DFT results

ordered Mg0.5Zn0.5Se (space group P-4m2, No. 115), Sn-on-Mg substitution, chemically ordered alloy, elemental reservoirs (Δμ_i = 0 for all species) by r2SCAN+rVV10 with HSE06 band edges (remark: not checked against measurements) -> defect formation enthalpy with the Fermi energy at midgap 3.04 eV, most stable charge state with the Fermi level at midgap 1 e
GaAl3P4 (space group P-43m), I on P's site, an ordered alloy, with the pure elements as reservoirs by rev-vdW-DF2 with HSE06 band edges (remark: not converged with the cell's size; not checked against measurements) -> defect formation enthalpy with the Fermi energy at midgap 2.02 eV, most stable charge state with the Fermi level at midgap 2 e
cubic strontium titanate, Sc-on-Ti substitution, μ_i = μ_i(pure element) for every species by r2SCAN with HSE06 band edges (remark: not checked against measurements) -> defect formation enthalpy with the Fermi energy at midgap 0.76 eV, most stable charge state with the Fermi level at midgap -1 e
cubic lanthanum oxide, Ca-on-La substitution, at the 24d position, 6 × O at ⟨d⟩ = 2.45 Å, all Δμ = 0 relative to the elements by r2SCAN with HSE06 band edges (remark: not checked against measurements) -> defect formation enthalpy with the Fermi energy at midgap 2.34 eV, most stable charge state with the Fermi level at midgap -1 e
InAl7N8 (space group Cm), Pb on Al's site, an ordered alloy, on the 2a site with 4 N neighbours at a mean 1.91 Å, with the pure elements as reservoirs by hybrid DFT (HSE06) (remark: not checked against measurements) -> defect formation enthalpy with the Fermi energy at midgap 5.83 eV, most stable charge state with the Fermi level at midgap 1 e, formation energy in the +1 charge state with the Fermi level at the valence band maximum 3.56 eV, formation energy in the 0 charge state with the Fermi level at the valence band maximum 6.58 eV, formation energy in the -1 charge state with the Fermi level at the valence band maximum 9.80 eV
ordered ZnSe0.25S0.75 (space group P-43m, No. 215), Sc-on-Zn substitution, chemically ordered alloy, elemental reservoirs (Δμ_i = 0 for all species) by rev-vdW-DF2 with HSE06 band edges (remark: not checked against measurements) -> defect formation enthalpy with the Fermi energy at midgap -1.64 eV, most stable charge state with the Fermi level at midgap 1 e
luzonite-type Ga0.75Al0.25As, Zn interstitial defect, chemically ordered alloy, elemental reservoirs (Δμ_i = 0 for all species) by rev-vdW-DF2 with HSE06 band edges (remark: a lower state may be missing; the guest may have taken a host atom's site; not checked against measurements) -> defect formation enthalpy with the Fermi energy at midgap 2.03 eV, most stable charge state with the Fermi level at midgap 0.00 e
ordered Hf0.5Zr0.5O2 (space group P21, No. 4), Ca-on-Zr substitution, chemically ordered alloy, elemental reservoirs (Δμ_i = 0 for all species) by r2SCAN with HSE06 band edges (remark: not checked against measurements) -> defect formation enthalpy with the Fermi energy at midgap 3.03 eV, most stable charge state with the Fermi level at midgap -2 e
ordered Ga0.75Al0.25P (space group P-43m, No. 215), Mn interstitial defect, chemically ordered alloy, elemental reservoirs (Δμ_i = 0 for all species) by rev-vdW-DF2 with HSE06 band edges (remark: a lower state may be missing; not checked against measurements) -> defect formation enthalpy with the Fermi energy at midgap 2.18 eV, most stable charge state with the Fermi level at midgap 1 e
ordered Mg0.75Cd0.25Te (space group P-43m, No. 215), Cr interstitial defect, chemically ordered alloy, elemental reservoirs (Δμ_i = 0 for all species) by r2SCAN+rVV10 with HSE06 band edges (remark: a lower state may be missing; not checked against measurements) -> defect formation enthalpy with the Fermi energy at midgap 1.24 eV, most stable charge state with the Fermi level at midgap 1 e
ordered Mg0.5Zn0.5O (space group Pmc21, No. 26), Ni interstitial defect, chemically ordered alloy, elemental reservoirs (Δμ_i = 0 for all species) by hybrid DFT (HSE06) (remark: a lower state may be missing; a hybrid suits this metal reservoir poorly; not checked against measurements) -> defect formation enthalpy with the Fermi energy at midgap 1.32 eV, most stable charge state with the Fermi level at midgap 2 e, formation energy in the +2 charge state with the Fermi level at the valence band maximum -2.55 eV, formation energy in the +1 charge state with the Fermi level at the valence band maximum 0.05 eV, formation energy in the 0 charge state with the Fermi level at the valence band maximum 3.40 eV
rhombohedral antimony telluride, Ir-on-Sb substitution, μ_i = μ_i(pure element) for every species by hybrid DFT (HSE06) (remark: an unsure finite-size correction; a hybrid suits this metal reservoir poorly; not checked against measurements) -> defect formation enthalpy with the Fermi energy at midgap -0.28 eV, most stable charge state with the Fermi level at midgap 0.00 e, formation energy in the 0 charge state with the Fermi level at the valence band maximum -0.28 eV
tetragonal BaTiO3 (space group P4mm), Pd on Ti's site, with the pure elements as reservoirs by rev-vdW-DF2 with HSE06 band edges (remark: the perfect host is probably unstable at 0 K; not checked against measurements) -> defect formation enthalpy with the Fermi energy at midgap 8.72 eV, most stable charge state with the Fermi level at midgap 0.00 e
ferroelectric lithium niobate, Er-on-Nb substitution, μ_i = μ_i(pure element) for every species by r2SCAN with HSE06 band edges (remark: the guest's 4f shell is frozen; not checked against measurements) -> defect formation enthalpy with the Fermi energy at midgap 1.20 eV, most stable charge state with the Fermi level at midgap -2 e
ordered Ga0.875Al0.125As (space group F-43m, No. 216), H interstitial defect, chemically ordered alloy, elemental reservoirs (Δμ_i = 0 for all species) by r2SCAN with HSE06 band edges (remark: a lower state may be missing; not checked against measurements) -> defect formation enthalpy with the Fermi energy at midgap 1.41 eV, most stable charge state with the Fermi level at midgap 1 e
ordered In0.75Al0.25As (space group P-43m, No. 215), Au-on-Al substitution, chemically ordered alloy, elemental reservoirs (Δμ_i = 0 for all species) by r2SCAN+rVV10 with HSE06 band edges (remark: a lower state may be missing; not checked against measurements) -> defect formation enthalpy with the Fermi energy at midgap 2.79 eV, most stable charge state with the Fermi level at midgap 0.00 e
ordered Ga0.5Al0.5Sb (space group P-4m2, No. 115), Ti-on-Al substitution, chemically ordered alloy, elemental reservoirs (Δμ_i = 0 for all species) by r2SCAN+rVV10 with HSE06 band edges (remark: not checked against measurements) -> defect formation enthalpy with the Fermi energy at midgap 0.98 eV, most stable charge state with the Fermi level at midgap 0.00 e
ordered In0.5Al0.5P (space group P-4m2, No. 115), Cd-on-In substitution, μ_i = μ_i(pure element) for every species by r2SCAN with HSE06 band edges (remark: not checked against measurements) -> defect formation enthalpy with the Fermi energy at midgap 0.62 eV, most stable charge state with the Fermi level at midgap -1 e
orthorhombic perovskite lead zirconate (space group Pbam, No. 55), Cr-on-Zr substitution, μ_i = μ_i(pure element) for every species by rev-vdW-DF2 with HSE06 band edges (remark: not checked against measurements) -> defect formation enthalpy with the Fermi energy at midgap 4.84 eV, most stable charge state with the Fermi level at midgap -1 e
MgZn7Se8 (space group F-43m), Mn on Mg's site, an ordered alloy, with the pure elements as reservoirs by rev-vdW-DF2 with HSE06 band edges (remark: not checked against measurements) -> defect formation enthalpy with the Fermi energy at midgap 1.63 eV, most stable charge state with the Fermi level at midgap 0.00 e
YAG (YAG), Ag-on-Y substitution, μ_i = μ_i(pure element) for every species by r2SCAN with HSE06 band edges (remark: not checked against measurements) -> defect formation enthalpy with the Fermi energy at midgap 10.02 eV, most stable charge state with the Fermi level at midgap -2 e
Ge4Se3S (space group P-1), Pt on Ge's site, an ordered alloy, on the 2i site with 1 S + 2 Se neighbours at a mean 2.53 Å, with the pure elements as reservoirs by rev-vdW-DF2 with HSE06 band edges (remark: not checked against measurements) -> defect formation enthalpy with the Fermi energy at midgap 1.02 eV, most stable charge state with the Fermi level at midgap -2 e
CdI2-type hafnium disulfide, Bi-on-Hf substitution, μ_i = μ_i(pure element) for every species by rev-vdW-DF2 with HSE06 band edges (remark: not checked against measurements) -> defect formation enthalpy with the Fermi energy at midgap 4.32 eV, most stable charge state with the Fermi level at midgap -1 e
MgZn3Se4 (space group P-43m), Er on Mg's site, an ordered alloy, with the pure elements as reservoirs by hybrid DFT (HSE06) (remark: the guest's 4f shell is frozen; not checked against measurements) -> defect formation enthalpy with the Fermi energy at midgap -0.86 eV, most stable charge state with the Fermi level at midgap 1 e, formation energy in the +1 charge state with the Fermi level at the valence band maximum -2.18 eV